[r²SCAN] Zr3IrRhNiAl3 (space group P3), neutral zirconium antisite on the aluminum site, 27-atom simulation cell, with respect to the elemental phases: defect formation energy = 1.53 eV
[r²SCAN] Co5Te6 (space group R-3) (remark: doubtful: a missing or small moment may come from starting with too little spin, or none): compression modulus = 102 GPa
[N12] L21 ScCu2Al, tungsten atom occupying a scandium lattice site, 1 out of 8: N(E) within ~0.4 eV of EF = 0.335 states/eV per atom
[HISS] FePt2Ni (space group I-4m2), (100) surface plane, 3.7 Å thick film: theoretical energy band gap = 0.00 eV
[MS-B86bl] Sr3GeO5 (space group P-43m): theoretical maximum gap around the Fermi energy = 2.882 eV, theoretical HOMO-LUMO energy gap ΔEHL = 2.882 eV
[HSE06+D3(BJ)] ZrPtSe2Te2 (space group Cm) (remark: doubtful: it includes the strain energy of another functional's geometry): formation enthalpy = -0.82 eV atom⁻¹
[optB88-vdW] Ru4PdSi5 (space group P4/mmm), (110) surface plane, 6.2 Å thick film: N(E) within ~0.2 eV of EF = 0.525 states/eV per atom
[GGA-PBEsol] LaGaSe2 (space group Pm), neutral La interstitial, 24-atom cell: largest host-atom relaxation distance = 0.854 Å